Calculated properties

borophosphosilicate glass with three B and two P to 14 Si (modelled as Si28B6P4O75), reaction P=O + H2O → P(OH)-OH of one molecule with one P=O bond, at one 1.45 Å bond picked as typical, with the attacked P bonded to O at 1.45, O at 1.57, O at 1.57 and O at 1.58 Å, and the double bond's O to P at 1.45 Å, the 2nd of 2 such, with the molecule beside it, before it reacts
functional: r2SCAN+rVV10
remark: the glass is a bond-switching model
distance from the attacked P to the double bond's O: 1.46 Å
P···O separation of the attacked centre and the guest molecule's O: 3.57 angstrom
separation of the migrating hydrogen from the molecule-derived oxygen: 0.98 angstrom
distance from the double bond's O to the transferred H: 1.89 Å